{"formula": "LiNbO3-type ZnSnO3", "sg": "R3c", "xc": "py-sc-fermi, on r²SCAN's energies with HSE06's band edges", "log10 of the free electrons per cm³ at 300 K": 19.6, "log10 of the dissolved donor atoms per cm³": 20.3}
{"formula": "intermetallic Li2CuGa2(01-15) surface", "sg": "R-3m", "xc": "RPBE", "remark": "on (01−15), C next to Ga and Li, O to Li", "barrier to splitting gaseous CO in RPBE [eV]": 0.70, "barrier to splitting adsorbed CO in RPBE [eV]": 1.01, "transition-state energy for splitting CO in RPBE [eV]": 0.70}
{"formula": "PbIn2O5 (lead indium oxide)", "sg": "Cmcm", "xc": "DFT-r2SCAN", "volume [Å³/atom]": 14.9}
{"formula": "wolframite-type MgWO4", "sg": "P2/c", "xc": "r²SCAN+rVV10", "elongation of the equilibrium shape": 1.07, "flatness of the equilibrium shape": 1.401, "share of the equilibrium shape on its main form of face [%]": 25, "mean surface energy of the equilibrium shape [J/m²]": 1.08, "formation energy of a 5 nm particle [eV per atom]": -2.600, "sphericity of the equilibrium shape": 0.91}
{"formula": "InTi4N3 (indium titanium nitride)", "sg": "P6_3/mmc", "case": "(0001) surface", "xc": "DFT-r2SCAN", "adsorption energy of whole NH3 in r2SCAN [eV]": -0.50}
{"formula": "LaCuW2O8 (lanthanum copper tungsten oxide)", "sg": "P-1", "xc": "DFT-HSE06", "calculated band gap [eV]": 2.67}
{"formula": "Mg3Hg2Se5", "sg": "Cmc21", "xc": "DD-r²SCANH with spin-orbit coupling", "excess of the least direct gap over the band gap by DD-r2SCANH [eV]": 0.00}
{"formula": "V2MoRe", "sg": "Fm-3m", "case": "(311) surface", "xc": "DFT-r2SCAN", "work function [eV]": 3.96}
{"formula": "intermetallic Sc5Ru3(11-22) surface", "sg": "P6_3/mcm", "xc": "DFT-r2SCAN", "surface energy [J/m2]": 1.38}
{"formula": "intermetallic ZrFeCo(121) surface", "sg": "Imma", "xc": "DFT-r2SCAN", "surface energy [J/m2]": 2.33}
{"formula": "Ta3GeC2", "sg": "P63/mmc", "xc": "DFT-r2SCAN", "net moment [μB/atom]": 0.00}
{"formula": "K2NiF4-type Sr2ZrO4", "xc": "r²SCAN+rVV10", "density [g/cm³]": 5.11, "energy above competing phases [meV/atom]": 39, "cohesive energy [eV/atom]": 6.46}
{"formula": "TiGe (titanium germanide)", "sg": "P2_13", "xc": "DFT-r2SCAN", "density [g/cm³]": 6.15, "energy above competing phases [meV/atom]": 199, "cohesive energy [eV/atom]": 4.75, "states at Fermi level [per eV per atom]": 0.91, "experiment": "TiGe (orthorhombic, Pmm2): density 5.86 g/cm³"}
{"formula": "BaMg2", "sg": "P63/mmc", "case": "(0001) surface", "xc": "r²SCAN+rVV10", "work function [eV]": 2.33}
{"formula": "SrZnO2", "sg": "Pnma", "xc": "r²SCAN+rVV10, without spin-orbit coupling, over all directions", "mean electron mass [m_e]": 0.35}
{"formula": "In6MoO12 (indium molybdenum oxide)", "sg": "R-3", "case": "calcium atom occupying an indium lattice site", "xc": "the study of a defect (r²SCAN, against HSE06's band edges)", "defect's formation energy in mid-gap, under the growth that favours it [eV]": 2.05}
{"formula": "CaCu32Hg15O64 (calcium copper mercury oxide)", "sg": "I-4", "xc": "r²SCAN+U", "density [g/cm³]": 8.18, "energy above competing phases [meV/atom]": 58}
{"formula": "A15 Nb3Al(100) surface", "sg": "Pm-3n", "xc": "r²SCAN+rVV10", "surface energy [J/m2]": 2.49}
{"formula": "Ca2ScO3", "sg": "Immm", "case": "(103) surface", "xc": "r²SCAN+rVV10", "work function [eV]": 3.24}
{"formula": "LaIr2Si2 (lanthanum iridium silicide)", "sg": "I4/mmm", "case": "(105) surface", "xc": "DFT-PBEsol", "surface energy [J/m2]": 1.77}
{"formula": "intermetallic Th5Co2", "sg": "C2/c", "xc": "DFT-r2SCAN", "net moment [μB/atom]": 0.00}
{"formula": "intermetallic ZrTiPd", "sg": "P4/nmm", "case": "slab: large", "xc": "DFT-r2SCAN", "remark": "−2.98 eV and −3.00 eV on other faces", "adsorption energy of F by r2SCAN [eV]": -2.36}
{"formula": "Sc5Te3 (scandium telluride)", "sg": "P6_3/mcm", "xc": "r²SCAN+rVV10", "volume [Å³/atom]": 22.5}
{"formula": "double perovskite Ba2ZnUO6", "xc": "r²SCAN+rVV10", "bulk modulus [GPa]": 128}